Computed values

crystal & symmetry & system & theory & remark & energy relative to the rock-salt phase [meV per atom] \\
\hline
SrO & P63/mmc & started as wurtzite & WC & doubtful: it includes the strain energy of another functional's geometry & 75.68 \\
calcia & Cmcm & - & PBEsol+D3(BJ) & - & 117.1 \\
titanium(III) nitride & F$\bar{4}$3m & - & GFN1-xTB (tight binding) & - & 94.33 \\